DFT results

With PBE segregation energy in McLean's isotherm, we obtain for polycrystalline Cu containing 0.075% Zr (grain size 200 nm, Σ5(310) boundaries) a solute content of the grain interiors of 0.018 at%.